Task: estimate the r2SCAN+rVV10 result for the etch step (*Ge)2(*SiH)GeH + H2O(g) → (*Ge)2GeH(OH) + *SiH2 (H2O breaking the Ge-Si dimer bond) on Si0.5Ge0.5(100) (2×1) reconstruction with one H on each atom of the dimers (1.22 nm² cell) (remark: one random arrangement of the alloy).
Answer: r(Ge–O) for the newly formed bond, product 1.80 Å and r(Si–H) for the newly formed bond, product 1.48 Å

Task: estimate the r2SCAN+rVV10 result for the etch step (*Ge)3GeCl + MeOH(g) → (*Ge)3Ge(OCH3) + HCl(g) (MeOH replacing Cl) on Cl/Ge(111) at a coverage of one Cl on every top-layer Ge atom (1.25 nm² cell).
Answer: length of the new germanium–oxygen bond in the reaction product 1.77 Å